{"formula": "non-polar orthorhombic (Pbcn) HfO2 with Mg on 6.25% of the cation sites and W on 6.25% of the cation sites", "case": "stress-free, one quasi-random Hf28Mg2W2O64 cell", "xc": "r²SCAN+rVV10", "effective coordination number (ECN) of Mg": 5.9, "mean bond length at Mg sites [Å]": 2.102, "effective coordination number (ECN) of Hf": 5.7, "mean bond length at Hf sites [Å]": 2.074, "effective coordination number (ECN) of W": 5.6, "mean bond length at W sites [Å]": 1.910}
{"formula": "layered hexagonal (held flat) AlN with Mg on 25% of the cation sites and Zr on 25% of the cation sites, with the dopants confined to every second basal plane", "case": "stress-free, Al24Mg12Zr12N48 cell", "xc": "r²SCAN+rVV10", "effective coordination number (ECN) of Mg": 4.7, "mean bond length at Mg sites [Å]": 2.057, "effective coordination number (ECN) of Al": 4.3, "mean bond length at Al sites [Å]": 2.026, "effective coordination number (ECN) of Zr": 4.7, "mean bond length at Zr sites [Å]": 2.075}